Simulation summary

1. SiHCl2 adsorbed on Si-terminated IrSi(011) (axes b < a < c) precovered with 4.4 PF3 per nm², A = 1.57 nm²: rev-vdW-DF2 nearest-neighbour Si_ads–Ir_surf distance 2.30 Å, nearest-neighbor distance from adsorbate Si to surface Si 2.58 Å, nearest-neighbour H_ads–Si_surf distance 1.75 Å, nearest-neighbour Cl_ads–Si_surf distance 2.46 Å, longest intra-adsorbate Cl-Si bond length 2.19 Å, intramolecular Si–H bond length of the adsorbed species 1.65 Å